Computed values

K₂CaZrSe₄ (space group P2/m) by r2SCAN -> cell volume per atom 28.1 A^3/atom
MgGa2SSe3 (space group P1) by PBEsol -> calculated Eg (direct) 1.976 eV